Simulation summary

r2SCAN+rVV10 predicts that the reaction Ru(dmpd)2 → C14H21Ru* + H* (by C-H scission; Ru(dmpd)2 = bis(2,4-dimethylpentadienyl)ruthenium) at a full inhibitor layer of (dimethylamino)trimethylsilane (bound by SiMe3(NMe2) → SiC5H14N* + ½ H2; 1.9 per nm²), less one molecule per cell, on clean (0001) surface of ruthenium (surface cell area 1.57 nm²) (remark: the inhibitors move aside, over an unknown barrier) has a d<sub>TS</sub>(C–H), reacting atoms of 1.40 angstrom, a d<sub>TS</sub>(H–Ru), reacting atoms of 1.80 angstrom and a d<sub>TS</sub>(C–Ru), reacting atoms of 2.15 angstrom.